Calculated properties

Task: estimate the WC result for Sr2Ni3(10-10) surface (P-3m1) (7.0 Å slab).
Answer: net magnetic moment 0.21 μB per atom

Task: estimate the BEEF-vdW result for Cd substituting for Cu (CdCu) in ScCuSe2 (P3m1) (sublattice concentration 1/9).
Answer: calculated widest gap near the Fermi level 0.810 eV and calculated gap between filled and empty levels 0.000 eV

Task: estimate the PET-OMAD-S (machine-learned potential) result for a neutral In monovacancy (VIn) (site 3 of 3) in LaRh6In5 (Cmmm) (36-atom host supercell, chemical potentials taken from the elemental phases).
Answer: formation energy 2.52 eV

Task: estimate the r²SCAN result for Hf4Ni7PdSn4 (P-43m).
Answer: formation energy -0.49 eV per atom

Q: What does GGA-PBEsol give for SrCuGe(0 0 1) surface (P213) (12.9 Å slab)?
A: The surface energy is 0.90 J/m².

Task: estimate the HSE result for FrTl2Cl3 (I4/mmm).
Answer: calculated band gap 4.14 eV

Task: estimate the r²SCAN result for a (010) film of Sc2ZrNiAu2Al3 (about 12 Å thick ({10-10} on the underlying hexagonal axes), with Hg for the outermost Au).
Answer: work function 3.86 eV

Q: What does PET-MAD-S 1.6 (machine-learned potential) give for Sn substituting for Hf in Ti3HfCN3 (Pm-3m) (1 in 4)?
A: The substitution energy is 6.16 eV.

Task: estimate the r²SCAN result for neutral antisite Pd on the Mg sublattice (PdMg) in MgZrPd2 (P4/mmm) (32-atom host supercell, chemical potentials taken from the elemental phases).
Answer: formation energy 0.28 eV

Q: What does r2SCAN+SOC give for Rh2Pt(0001) surface (P-3m1) (13.2 Å slab)?
A: The calculated band gap is 0.00 eV.

Q: What does SevenNet-l3i5 (machine-learned potential) give for TaIrCu3Ni (R3m)?
A: The formation energy is -0.15 eV per atom.

Task: estimate the TM result for Cs2NbBr2I4(1 1 0) surface (C2/m) (13.6 Å slab).
Answer: density of states within about 0.2 eV of the Fermi level 1.211 states/eV per atom